Calculated properties

* WReS3Se (P3m1): PBE+D3(BJ) density of states within about 0.2 eV of the Fermi level 0.463 states/eV per atom, spin polarisation near the Fermi level 18.97 %, largest spin moment on one atom 0.473 μB
* GaAl2Bi3 (P3m1): LDA (VWN) (remark: doubtful) density of states within about 0.2 eV of the Fermi level 0.034 states/eV per atom
* SbAlNP (P3m1), on the lattice of GaAlNP: DFT (PBEsol) density of states within about 0.2 eV of the Fermi level 0.201 states/eV per atom
* HfNb3N4 (P-6m2): rVV10 density of states within about 0.2 eV of the Fermi level 0.193 states/eV per atom
* Hf4ZrCN4 (Imm2), -1.6% biaxial strain in the (001) plane: LAK density of states within about 0.2 eV of the Fermi level 0.267 states/eV per atom
* CuSe (Fm-3m): PW91 density of states within about 0.2 eV of the Fermi level 0.504 states/eV per atom, mean Fermi velocity 8.422 10⁵ m/s
* MgIn (P4/mmm), -1% biaxial strain in the (110) plane: PW91 density of states within about 0.2 eV of the Fermi level 0.410 states/eV per atom, mean Fermi velocity 12.61 10⁵ m/s
* HfWC2 (R-3m): DFT (PBEsol) density of states within about 0.2 eV of the Fermi level 0.274 states/eV per atom, mean Fermi velocity 6.222 10⁵ m/s